Computed values

Formula & Symmetry & System & Method & Remark & Result \\
\hline
2H-barium nickelate & - & scandium on the barium site (ScBa), 1 in 6 & BEEF-vdW & doubtful: it includes the strain energy of another functional's geometry & substitution energy 0.04 eV \\
Ti4InSbN2 & P-6m2 & (11-20) slab, 4.7 Å film & r2SCAN+D3(BJ)-ATM & doubtful: it includes the strain energy of another functional's geometry & specific surface energy 1.75 J/m2 \\
Ti6Al2C & Fm-3m & (111) slab, 9.4 Å film & PBEsol & - & density of states within about 0.2 eV of the Fermi energy 1.300 states/eV per atom; spin polarization around the Fermi energy 18.35 %; maximum site-projected spin moment 0.334 Bohr magnetons \\
ZnInSn & F-43m & (110) slab, 9.3 Å film & PBEsol & doubtful & density of states within about 0.2 eV of the Fermi energy 0.499 states/eV per atom \\
Cs2AgAuCl6 & I4/mmm & (100) surface, 7.2 Å film & HSE06 & - & calculated bandgap energy 2.47 eV \\
ScRu3Sn2 & P-3m1 & - & BLYP & doubtful: it includes the strain energy of another functional's geometry & enthalpy of formation -0.18 eV per atom \\
K2AgSb & Cmcm & selenium on the antimony site (SeSb), 12.5% Se & PBEsol+D3(BJ) & doubtful & total magnetic moment per cell 0.248 Bohr magnetons; maximum site-projected spin moment 0.009 Bohr magnetons \\
Mg2Zn3Ga4 & Fmmm & - & BEEF-vdW & - & density of states within about 0.2 eV of the Fermi energy 0.352 states/eV per atom \\
Sc5SiSeS4 & C2/m & - & r2SCAN & - & ρ 3.425 g/cm³; nearest-neighbor distance averaged over all atoms 2.622 Å; cell length a 11.91 Å; lattice parameter b 5.255 Å; unit cell dimension c 7.517 Å; ∠(a, c) of the conventional cell 108.5 ° \\
Co2B & I4/mcm & Ta substituting for Co, 1 in 16 & r2SCAN & - & density of states within about 0.4 eV of the Fermi energy 0.646 states/eV per atom; spin polarization around the Fermi energy -45.82 %; total magnetic moment per cell 17.51 Bohr magnetons; maximum site-projected spin moment 1.656 Bohr magnetons \\
B2 WMo & - & vanadium on the tungsten site, 1 in 16 & PBEsol & - & substitution energy -0.50 eV \\
SrPb2V2O8 & R-3m & - & HSE06 & - & volume 14.5 A^3/atom \\
Fr2CuF5 & P4/mmm & neutral fluorine-site vacancy (VF) (5-fold site), 32-atom cell & r2SCAN & doubtful & spin polarization around the Fermi energy -57.45 %; total magnetic moment per cell 7 Bohr magnetons \\
Na2FeBr4 & Cmmm & Te substituting for Br (4-fold site), 1 in 16 & M11 & - & calculated highest occupied to lowest unoccupied eigenvalue gap 5.922 eV; total magnetic moment per cell 17 Bohr magnetons; maximum site-projected spin moment 3.797 Bohr magnetons \\
MgB2S4 & I4/m & - & MACE-MPA-0 (machine-learned potential) & - & VRH shear modulus G 29.89 GPa; aggregate Young's modulus Y (VRH) 71.83 GPa; c11 66.86 GPa; c12 32.66 GPa; c13 7.37 GPa; c33 139.0 GPa \\
Rb2ZrCl2I4 & C2/m & niobium on the zirconium site (NbZr), 1 in 4 & HSE06 & - & calculated maximum bandgap in the neighbourhood of the Fermi energy 1.871 eV; calculated highest occupied to lowest unoccupied eigenvalue gap 1.871 eV; total magnetic moment per cell 1 Bohr magnetons; maximum site-projected spin moment 0.705 Bohr magnetons \\